Computed values

1. GaSe (gallium selenide) [P-6m2, No. 187]: r2SCAN and r2SCAN+rVV10 (remark: signs depend on the cell's orientation) electro-optical coefficient r22 2.17 pm/V